- amorphous HfO2 with 6.7 OH per nm², methoxo(methyl)bis(methylcyclopentadienyl)hafnium adsorbed on a full inhibitor layer of bis(dimethylamino)dimethylsilane (bound by SiMe2(NMe2)2 + H* → SiC4H12N* + C2H7N; 1.7 per nm²), 1.19 nm² cell: HSE06-D3(BJ)//r²SCAN+rVV10 (remark: not checked against measurements; one patch of a glass that a learned potential made) molecular adsorption energy, E(surface + molecule) − E(surface) − E(molecule) -0.84 eV
- methylated amorphous SiO2 (a model of SiOCH), with 2.8 Si-CH3 and 1.4 OH per nm², tricarbonyl(trimethylenemethane)ruthenium adsorbed on a full inhibitor layer of (dimethylamino)dimethyl(3,3,3-trifluoropropyl)silane (bound by SiMe2(C2H4CF3)(NMe2) + H* → SiC5H10F3* + C2H7N; 0.7 per nm²), 1.45 nm² cell: ωB97M-V//r²SCAN+rVV10 (remark: not checked against measurements; one patch of a glass that a learned potential made; the slab may have a lower form) molecular adsorption energy, E(surface + molecule) − E(surface) − E(molecule) -0.63 eV